Q: What does HSE06 give for a carbon–silicon divacancy in 4H-SiC (4H polytype, charge 0, spin 1, on the hexagonal site of Si and the quasi-cubic site of C, about Cs symmetry) (remark: such values missed their lab check; the ground state is unsure; not corrected for spin contamination; values under 150 MHz may be the supercell's)?
A: The axial ZFS DSS from the spin-spin interaction alone is 1896 MHz and the magnitude of the transverse zero-field splitting from dipolar spin-spin coupling alone is 62 MHz.

Task: estimate the PBEsol on HSE06 geometries result for an aluminum-on-nitrogen antisite in AlN (charge +1, spin 3/2, about C3v symmetry) (remark: such values missed their lab check; not corrected for spin contamination; values under 150 MHz may be the supercell's).
Answer: axial ZFS DSS from the spin-spin interaction alone -78 MHz and magnitude of the transverse zero-field splitting from dipolar spin-spin coupling alone 0.00 MHz

Task: estimate the r²SCAN on HSE06 geometries result for Al on Si's site next to N on O's site in alpha-quartz SiO2 [P3221] (charge 0, spin 1, about C1 symmetry) (remark: such values missed their lab check; not corrected for spin contamination; values under 150 MHz may be the supercell's).
Answer: axial ZFS DSS from the spin-spin interaction alone 49890 MHz and magnitude of the transverse zero-field splitting from dipolar spin-spin coupling alone 76 MHz

Task: estimate the PBEsol on HSE06 geometries result for gold at a substitutional site complexed with a carbon interstitial defect in Si (charge 0, spin 3/2, about Cs symmetry) (remark: such values missed their lab check; a state with opposed spins is lower; the ground state is unsure; not a gapped ground state in this method; not corrected for spin contamination; values under 150 MHz may be the supercell's).
Answer: axial ZFS DSS from the spin-spin interaction alone 196 MHz and magnitude of the transverse zero-field splitting from dipolar spin-spin coupling alone 54 MHz

Task: estimate the PBEsol on HSE06 geometries result for a nitrogen atom occupying an oxygen lattice site in rutile SnO2 (charge +1, spin 1, about Cs symmetry) (remark: such values missed their lab check; this charge is never the stable one; not corrected for spin contamination).
Answer: axial ZFS DSS from the spin-spin interaction alone 30125 MHz and magnitude of the transverse zero-field splitting from dipolar spin-spin coupling alone 753 MHz

Q: What does r²SCAN on HSE06 geometries give for fluorine at a substitutional site in diamond (C) (charge 0, spin 3/2, about C3v symmetry) (remark: such values missed their lab check; a state with opposed spins is lower; not HSE06's ground state; not corrected for spin contamination)?
A: The axial ZFS DSS from the spin-spin interaction alone is 2366 MHz and the magnitude of the transverse zero-field splitting from dipolar spin-spin coupling alone is 0.00 MHz.